Calculated properties

Calculations on the step in which adsorbed MoOF4 and adsorbed Si react to give adsorbed MoOF3 and adsorbed SiF on Mo(110) with rev-vdW-DF2 (remark: this method puts whole depositions too far uphill) yield an energy change of the surface reaction, each species adsorbed on its own of -0.81 eV.
Calculations on RuH(PF3)4* → Ru(PF3)4* + H* on Ru(0001) with RPBE//rev-vdW-DF2 (remark: this method puts whole depositions too far uphill; a bond is so stretched that an adsorbate may be little more than its pieces) yield an energy change of the surface reaction, each species adsorbed on its own of -0.35 eV.
Calculations on the reaction [C4H9O3P]H* + Hf(MeCp)2Me(OMe) → [C4H9O3P]Hf(MeCp)2(OMe)* + CH4 (Hf(MeCp)2Me(OMe) = methoxo(methyl)bis(methylcyclopentadienyl)hafnium) at a full inhibitor layer of butylphosphonic acid (bound by BuPO3H2 + OH* → PC4H10O3* + H2O; 3.4 per nm²) on amorphous SiO2 surface with an OH density of 4.1 nm⁻² (1.45 nm² supercell) with r2SCAN+rVV10 (remark: not checked against measurements; a spectator ligand has slipped on or left its metal; one patch of a glass that a learned potential made; the slab has a lower form) yield an energy change of reaction from isolated reactants to adsorbed products of -2.10 eV.